Task: estimate the LAK on r²SCAN geometries result for an O atom (bonded to 3 Ga at 1.82 to 2.02 Å) in amorphous indium gallium oxide with an atomic In:Ga ratio of 1:2 (quenched sample no. 3, free of defects) (remark: such values missed their lab check; a learned potential made the glass).
Answer: C_Q(¹⁷O) 4.60 MHz

Task: estimate the TASK on r²SCAN geometries result for ZnTe (F-43m) at a substitutional Na doping level of 5.6×10²⁰ cm⁻³ (Zn-site dopant fraction x = 3.12%) (neutral dopant repeated periodically, cell clamped at the dopant-free r2SCAN+rVV10 lattice, SO coupling ignored) (remark: not checked against measurements).
Answer: Fermi energy measured down from the top of the valence band in the dopant-free host with as many holes and a uniform neutralizing background 0.164 eV

Q: What does r²SCAN+rVV10 give for 6L MoS2 (AbA/CaC/AbA/BcB/CaC/AbA) (stacking written from the bottom layer up, anion sites capitalized)?
A: The lattice parameter fixed to that of the isolated monolayer is 3.171 Å, the electrostatic potential jump from the vacuum below to the vacuum above is -168.8 mV and the OOP 2D polarization (positive when pointing up) is -1.495 pC/m.

Q: What does r²SCAN+rVV10 give for the band of the bend of SiH bonded to three Si (mixed with the bend of H bonded to Ge and Si; 2 modes per cell) at the reacting site after the step GeH3* → GeH* + H2(g) (at two bonded surface atoms (Si-GeH3 and Si-H)) on otherwise H-covered Si(110) (1.3 nm² cell) (remark: not checked against measurements; the product may have lower forms)?
A: The IR band intensity per simulation cell (electric field along the surface normal) is 1.2 km/mol.

Q: What does DFT-HSE06 give for the (O_{i}–Ge_{Zr}) defect complex in monoclinic ZrO2 (charge +1, spin 1/2, about C1 symmetry, nucleus: O with 1 Ge at 1.86 Å and 2 Zr at 2.08 to 2.19 Å, 3.33 Å from the atom with the most spin)?
A: The ¹⁷O A_iso is -9.50 MHz, the electron–nuclear dipolar coupling constant T for ¹⁷O (A∥ = A_iso + 2T) is -7.03 MHz, the nuclear quadrupole coupling constant of ¹⁷O is -4.15 MHz, the η is 0.14, the atomic spin population (Voronoi partitioning) is 0.038 electrons and the net s-electron spin within the atom's projector augmented-wave sphere is 0.001 electrons.

Q: What does DFT-r2SCAN give for C diffusion along the coincidence interface of Mo(110) with N-terminated wurtzite AlN(000-1) (matched at 6:5 surface cells, rotated by 19.5°, AlN strained by 1.4% and -0.6%) (remark: this method missed its lab check; an idealized interface; some host atoms leave their sites in the lowest form)?
A: The segregation energy relative to the most stable site in bulk Mo (negative = favourable) is -1.25 eV.

Q: What does harmonic transition-state theory on RPBE//rev-vdW-DF2 give for the reaction SiH2Cl2* → SiH2Cl* + Cl* on Si-terminated CoSi2(111) precovered with 9.0 Cl per nm² (in-plane cell area 1.12 nm²) (remark: the surface itself rearranges; the layer rearranges into a higher form than its reference, and a lower one may exist; the barrier may be too high, as the path starts above the reactants' lowest state; may include a further rebuilding of the surface)?
A: The log10 of the reverse reaction rate per site in s⁻¹ at unit coverages and 300 °C is -4.7.

Task: estimate the r²SCAN+rVV10 result for a vanadium-for-tin substitution in an isolated 1T-phase SnS2 monolayer (remark: a lower bound, as the guest's own compounds aren't counted; not checked against measurements).
Answer: formation energy at q = 0 under tin-rich conditions with body-centered cubic vanadium as the V source -0.75 eV and formation energy at q = 0 under sulfur-rich conditions with body-centered cubic vanadium as the V source -2.13 eV

Task: estimate the PBEsol on HSE06 geometries result for interstitial Mo in wurtzite GaN [P63mc] (charge +1, spin 1/2, about C3v symmetry, nucleus: Mo with 6 N at 2.25 to 2.36 Å and 6 Ga at 2.30 to 2.69 Å, part of the defect and with the most spin) (remark: transition-metal guests' couplings missed their lab check; the orbital term is left out, and may be large).
Answer: isotropic hyperfine coupling constant a_iso of ⁹⁵Mo 52.0 MHz and anisotropic ⁹⁵Mo hyperfine constant b (A∥ = a + 2b) -23.6 MHz

Task: estimate the DFT-HSE06 result for the Ni_{Al} defect in wurtzite AlN [P63mc] (charge 0, spin 3/2, about C3v symmetry, nucleus: N with 3 Al at 1.88 Å and 1 Ni at 1.95 Å, 1.95 Å from the atom with the most spin, mean of 4 alike).
Answer: isotropic ¹⁴N hfcc 8.25 MHz, ¹⁴N dipolar HFCC A_dip (A∥ = A_iso + 2A_dip) 2.58 MHz, ¹⁴N NQCC 1.19 MHz, η 0.02, atomic spin population (Voronoi partitioning) 0.212 electrons and net s-electron spin within the atom's projector augmented-wave sphere 0.011 electrons

Task: estimate the PBEsol on HSE06 geometries result for the (H_{i}–La_{Hf}) defect complex in zircon-type HfSiO4 (charge +2, spin 1, about C1 symmetry, nucleus: O with 1 Si at 1.66 Å and 2 Hf at 2.20 to 2.31 Å, 7.76 Å from the atom with the most spin) (remark: the defect's images may have set the spin's place; the sign means little, as η is near 1).
Answer: nuclear quadrupole coupling constant of ¹⁷O -3.69 MHz

Task: estimate the r²SCAN with half a core hole result for an O atom (neighbours Ga at 1.84 Å (which has 4 O), Zn at 1.90 Å (4 O), Zn at 1.91 Å (4 O); 3.25 Å from the defect) at an O vacancy (charge 0; the missing O was bonded to 2 In and 1 Ga; nearest metals In at 1.3 Å, In at 1.8 Å, Ga at 2.9 Å, Zn at 3.3 Å and Zn at 3.5 Å) in amorphous phase of In-Ga-Zn-O with 1:3:2 cation stoichiometry (remark: such values missed their lab check; a learned potential made the glass).
Answer: O K-edge NEXAFS onset shift referenced to the same atom without the defect -0.35 eV and shift of the intensity-weighted mean energy of the O K-edge absorption vs. the same atom with the defect absent 0.05 eV